Calculated properties

Mo grown on Mo(110) by thermal ALD with MoCp2Cl2 as the precursor and HCHO as the co-reactant, doses: 10 Pa for 2 s then 100 Pa for 10 s, with 5 s purges / a mean-field microkinetic model on optB88-vdW//rev-vdW-DF2 (worse than guessing on published processes) (remark: this model missed its lab check; the precursor already loosens a ligand as it lands; the model has no sink for the precursor's carbon, so any that stays limits growth; saturation is unsure, as dense layers rebuild the surface; no growth of Mo, with solid MoO2 favoured; that may be false, as this functional puts deposition too far uphill) / net Mo deposition per ALD cycle at 300 °C: 0.00 atoms/nm² / net Mo deposition per ALD cycle at 400 °C: 0.00 atoms/nm²